Simulation summary

Formula	Space group	Functional	CBM effective mass [mₑ]
ZnCd4SSe4	R3m	DFT (r2SCAN)	0.11
MgSnN2 (magnesium tin nitride)	I-42d	DFT-LDA	0.14